DD-PBE0 on HSE06 geometries run on monoclinic hafnium oxide (space group P2_1/c, No. 14), W-on-Hf substitution next to a Ba-on-Hf substitution, q = +1, S = 1/2, approximately C1 symmetry (remark: a lower, rearranged state exists) finished: integrated spin density summed over all Ba sites = 0.02 electrons, integrated spin density summed over all Hf sites = -0.03 electrons, integrated spin density summed over all O sites = 1.01 electrons, integrated spin density summed over all W sites = 0.00 electrons
optB88-vdW//rev-vdW-DF2 run on MoO2Br2 adsorbed on Si-terminated Mo3Si(110) precovered with 7.4 Cl per nm², 1.35 nm² cell (remark: the same calculation in rev-vdW-DF2 missed its lab check on clean surfaces; the layer rearranges into a higher form than its reference, and a lower one may exist) finished: binding energy to the surface (negative if bound) = -1.46 eV
HSE06 ΔSCF on r2SCAN+rVV10 geometries run on Ta2O5 (amorphous, 4.7 surface OH per nm²), O atom (in C2H6AlO; bonded to H and Al) of the adsorbed product of the step O-AlEt2* + H2O → O-AlEt(OH)* + C2H6 (earlier: AlEt3 monomer binds at O-H and loses Et as C2H6), coverage 0.79 × 10¹⁴ cm⁻² (remark: its lab check passed, but had no case like this; one small patch, and a learned potential made the glass; the surface is metastable, as it has a lower form; the product may have lower forms) finished: binding energy E_b of the oxygen 1s level with respect to the vacuum level of the surface without adsorbates (calibrated to one measured line) = 535.09 eV, O 1s relative binding energy (substrate line set to zero) = -0.22 eV
r2SCAN run on Re (rhenium) (space group P6_3/mmc, No. 194), isolated 0.22 nm thick (0001) slab, number of atomic layers N = 1 (remark: this method missed its lab check on elements' work functions; the relaxation wasn't fully converged; magnetic here, unlike the bulk, perhaps spuriously) finished: work function = 5.57 eV
binary-encounter-Bethe (BEB) theory on Hartree-Fock orbitals with an ωB97M-V threshold run on gaseous SiMeBr, name: bromo(methyl)silicon (remark: this method missed its lab check) finished: maximum total ionisation cross section by electron impact = 10.6 Å²
PBEsol (partly with r2SCAN force constants) + T-matrix and Boltzmann transport run on monoclinic gallium oxide, Ni-on-Ga substitution, q = +1 defects on Ga(oct) sites at 1E20/cm³, excl. free-carrier scattering, directional avg. (remark: the same calculation in r2SCAN missed its lab check on dopants that give free carriers; the defect's scattering is probably a little low; the change in the bonds probably reaches beyond the atoms calculated) finished: κ_lat at room temperature with boundary scattering (L = 20 nm) = 5.43 W/m·K, κ_lat at room temperature with boundary scattering (L = 100 nm) = 8.76 W/m·K, κ_lat at room temperature with boundary scattering (L = 1000 nm) = 13.2 W/m·K
PBE0-D3(BJ)/SMD//B3LYP-D4 run on aqueous etching of the Hf–O linkage of the cluster Hf(OH)3-OZr(OH)3, a model of doped or mixed HfO2, by HF, 3 addl. explicit H2O, 1 M etchant, alt. path (not lowest found), ligand association at the metal first (remark: this method missed its lab check; the metal has fewer neighbors than in many solids, so may react far more easily than its film; the metal may hold too few waters; ωB97M-V's barriers on metals are below measured ones; forms with a further bridge, which can be much lower, were left out) finished: free energy of activation ΔG_act (25 °C, max. rise from reactants or any prior minimum) = 44.6 kJ/mol
rev-vdW-DF2 run on clean Ru(0001), band of the antisymmetric C-H stretch of CH2 bonded to C and three Ru (one mode per cell) at the reacting site before the step Et* → CH2=CH2* + H* (earlier: Et is adsorbed alone), cell area 1.0 nm² (remark: not checked against measurements) finished: out-of-plane IR intensity per cell = 0.0 km/mol
r2SCAN on r2SCAN+rVV10 geometries run on OH- and H-passivated Ge(100)-2×1 (one of each per dimer, OH lining one side of the row and H the other), surface O atom (bonded to Ge, and to Si of the adsorbate; level with the adsorbate-free surface's top heavy atom) beside the adsorbed product of the step O-H* + Si2Cl6 → O-Si(SiCl3)Cl2* + HCl (SiCl3 = trichlorosilyl), coverage 0.78 × 10¹⁴ cm⁻² (remark: the product may have lower forms) finished: O Bader charge (ground state) = -1.47 e, Bader charge on core-ionised O, counting the hole's positive charge = -0.87 e
r2SCAN+rVV10 run on Si(111), each top Si atom capped by one H, after adsorption of 1.7 HCl nm⁻², 1.15 nm² surface cell (remark: a rebuilt layer, which a real surface needn't reach) finished: pre-modification mean Bader charge, lifted surface Si bonded to 2 added Cl = 0.67 e
harmonic transition-state theory on r2SCAN+rVV10//rev-vdW-DF2 run on elementary step MoO2Br2* → MoOBr2* + O* on Al-covered Mo(321) with 5.4 preadsorbed Al atoms per nm², surface cell area 1.11 nm² (remark: the same calculation in rev-vdW-DF2 missed its lab check on clean surfaces' barriers; may be too fast, as any rise to the separated fragments isn't counted) finished: log10 of the fraction of gas-phase collisions with the surface that lead to reaction at 300 °C = 0.0
HSE06 run on AlN (aluminum nitride), Zn-on-Al substitution next to a Ti-on-Al substitution, charge -1, spin 1/2, about Cs symmetry, nucleus: N with 3 Al at 1.87 Å and 1 Ti at 2.10 Å, 2.1 Å from the atom with the most spin finished: isotropic hyperfine parameter A_iso of ¹⁴N = -3.06 MHz, ¹⁴N dipolar HFCC A_dip (A∥ = A_iso + 2A_dip) = 1.16 MHz, C_Q(¹⁴N) = 0.27 MHz, quadrupole asymmetry parameter = 0.31, ∫(ρ↑ − ρ↓) dV over the atom's Voronoi cell = 0.027 electrons, l = 0 projected spin population in the atom's PAW sphere = -0.001 electrons
ωB97X-D3(BJ) run on gas-phase adduct of ReCl5 with SiHCl3 preceding the silylation step that forms Re(SiCl3)Cl4 and HCl, on the triplet surface finished: distance between the Re and Cl atoms whose bond is broken in the reaction = 2.30 Å, Mayer bond index of the Re-Cl bond that the reaction cleaves = 1.02, distance between the H and Si atoms whose bond is broken in the reaction = 1.46 Å, Mayer bond index of the H-Si bond that the reaction cleaves = 0.94, separation of the rhenium and silicon atoms between which the reaction forms a bond = 4.81 Å, Re-Si Mayer bond order (bond formed by the reaction) = 0.00
binary-encounter-Bethe (BEB) theory on Hartree-Fock orbitals with an ωB97M-V threshold run on gaseous AsO2I, name: iododioxoarsenic (remark: this method missed its lab check) finished: maximum total ionisation cross section by electron impact = 9.62 Å²
PBEsol ΔSCF on r2SCAN+rVV10 geometries run on clean (100)-oriented MgO surface, C atom (bonded to O and Mo; one of 5 alike) of intact adsorbed Mo(CO)6, coverage 0.71 × 10¹⁴ cm⁻² (remark: its lab check passed, but had no case like this; a bond of the surface opens; less sure, as electrons probably drifted into a level that the hole pulls down) finished: binding energy E_b of the carbon 1s level with respect to the vacuum level of the surface without adsorbates (calibrated to one measured line) = 291.13 eV
a mean-field microkinetic model on rev-vdW-DF2 (worse than guessing on published processes) run on three-step thermal ALD of W on the W(110) surface with sequential W(CO)6, O2 and NH3 exposures, doses: 10 Pa for 2 s then 100 Pa for 10 s then 100 Pa for 10 s, with 5 s purges (remark: this model missed its lab check; the model has no sink for the precursor's carbon, so any that stays limits growth; saturation is unsure, as dense layers rebuild the surface; no growth of W, with solid W17O47 favoured; that may be false, as this functional puts deposition too far uphill) finished: net per-cycle W growth at 100 °C = 0.12 atoms/nm²